DFT results

| compound | system | functional | smallest bond length between Ge and Cl [Å] | maximum Ge–Cl bond length [Å] | Ge–O(H2O) bond length [Å] |
|---|---|---|---|---|---|
| [GeCl5(H2O)]⁻(aq) | singlet octahedral complex | B3LYP-D4/C-PCM with no outer waters | 2.266 | 2.317 | 2.209 |